DFT results

| compound | symmetry | case | method | result |
|---|---|---|---|---|
| AgCu2PS4 | Pmn21 | (010) surface | DFT-r2SCAN | ionization energy 5.34 eV |
| Al2SbP | I-42d | - | HSEsol | electronic permittivity 8.95; lowest optical vibration at Γ 88 cm⁻¹; highest vibration at Γ, with the longitudinal shift 460 cm⁻¹ |